Calculated properties

r2SCAN with a full core hole run on amorphous oxide of Ga and Zn in the atomic ratio 1:5, O atom (neighbours Zn at 1.93 Å (which has 3 O), Zn at 1.97 Å (4 O), Zn at 2.01 Å (4 O), Zn at 2.02 Å (4 O); 2.79 Å from the defect) at an O vacancy (charge 0; the missing O was bonded to 5 Zn; nearest metals Zn at 1.9 Å, Zn at 2.0 Å, Zn at 2.1 Å, Zn at 2.4 Å and Zn at 2.6 Å), 1 eV broadening, energy scale calibrated to ZnO's measured peak (remark: such values missed their lab check; a learned potential made the glass) finished: oxygen K-edge photoabsorption onset (defined by σ reaching 0.25 Mb) = 531.89 eV, centre of gravity of the oxygen K-edge X-ray absorption spectrum over 528–548 eV = 538.62 eV, energy position of peak 1 of 3 in the O K-edge X-ray absorption near-edge structure = 534.3 eV, O K-edge absorption peak energy (2nd of 3 peaks) = 536.4 eV, O K-edge absorption peak energy (3rd of 3 peaks) = 545.1 eV
RPBE on rescaled r2SCAN geometries run on Cu (space group Fm-3m), cleavage through a sheet of Zr on Cu sites in the (100) plane, 3.92 Zr per nm² or 1 per 4 primitive cells of the plane, neutral cell, cut between atomic planes 1.79 Å apart (remark: not checked against measurements) finished: relaxed work of separation W_sep (both surfaces combined) = 2.44 J/m2
RPBE//r2SCAN+rVV10 run on β-Si3N4(0001) functionalized with 6.0 NH2 and 6.0 NH per square nanometer, reaction Al-N-H* + SiH2Cl2 → Al-N-SiH2Cl* + HCl (next cycle's ligand exchange; following N-H* + AlMe3 → N-AlMe2* + CH4 and then N-AlMe2* + NH3 → N-AlMe(NH2)* + CH4 and then N-AlMe(NH2)* + NH3 → N-Al(NH2)2* + CH4; the grafted Al is bonded to one N and two NH2 of the surface), 1.50 nm² cell (remark: not checked against measurements) finished: energy change on reactant adsorption (adsorbed minus separated) = -0.51 eV, ΔE from infinitely separated reactants to infinitely separated products = 0.17 eV, energy of the adsorbed products relative to the separated reactants, prior to desorption = -0.13 eV, desorption energy of the gaseous byproduct = 0.31 eV
LC-ωPBE-D3(BJ)/SMD//B3LYP-D4 run on H3PO4-aided water scission of the Si-O bond in Si(OH)F2-OH, in the aqueous phase, 3 further explicit waters, etchant at 1 mol/L, associative path (remark: this method missed its lab check; the change with temperature is unreliable) finished: log10 of the per-bond transition state theory rate in s⁻¹ at 80 °C in 1 M etchant = 5.1, log10 of the per-bond transition state theory rate in s⁻¹ at 160 °C in 1 M etchant = 4.6
HSE06 ΔSCF on r2SCAN geometries run on amorphous oxide of In and Ga in the atomic ratio 3:1, O atom (neighbours Ga at 1.89 Å (which has 4 O), Ga at 1.93 Å (4 O), In at 2.30 Å (6 O), In at 2.32 Å (5 O)), defect-free, quenched sample 6 (remark: not checked against measurements; a learned potential made the glass) finished: E_B(O 1s) − ⟨E_B(O 1s, defect-free film)⟩ = 1.01 eV
HSE run on 4H-SiC (space group P63mc), F on C's site next to a vacancy of C, on the hexagonal site of C and the quasi-cubic site of C, net spin 1 μB at charge +2 and 0 μB at charge +1, in a metastable form at charge +2 (remark: it has rearranged away from the named sites) finished: charge-state transition level (+/2+) referenced to the VBM = 0.70 eV, charge-state transition level (+/2+) under the CBM = 2.44 eV
rev-vdW-DF2 run on bare WC(0001), ending in W, ordered monolayer of the thiol C12H26S (R-SH → RS* + ½ H2, R = dodecyl), 5.47 molecules per nm², 2 per cell (remark: this kind of calculation missed its lab check; such changes were mostly too negative) finished: work function shift relative to the uncoated surface = -2.47 eV
ωB97M-V/SMD//B3LYP-D4 run on first transition state of In-O bond breaking in the wet etching of In2O3 by aqueous HF2⁻ (cluster model InF2(H2O)-OIn(OH)2(H2O)), 3 further explicit waters, etchant at 1 mol/L, a path on which the metal first binds the new group; at this point: In-F forms finished: WBI of the In–O bond to the leaving group = 0.38, Wiberg bond order of the In–F bond being formed = 0.16